Computed values

We ran r2SCAN meta-GGA on Ge_C in Si2CN4 (space group No. 41) and found that its nearest-neighbour Ge–N distance, charge state +1 is 1.70 Å, its off-center distance of the Ge dopant, charge state +1 is 1.00 Å, its nearest-neighbour Ge–N distance, charge state 0 is 1.67 Å, its off-center distance of the Ge dopant, charge state 0 is 0.28 Å, its nearest-neighbour Ge–N distance, charge state -1 is 1.74 Å and its off-center distance of the Ge dopant, charge state -1 is 0.67 Å.
When Ge_Al in ordered Ga0.125Al0.875N (space group No. 8) (alloy with ordered site occupancy, 4b crystallographic site with 4 adjacent nitrogen atoms, 1.89 Å away on average) is calculated with HSE06 hybrid DFT (remark: this charge state isn't settled), the nearest-neighbour Ge–N distance, charge state +1 is 1.86 Å, the off-center distance of the Ge dopant, charge state +1 is 0.01 Å, the nearest-neighbour Ge–N distance, charge state -1 is 1.99 Å and the off-center distance of the Ge dopant, charge state -1 is 0.04 Å.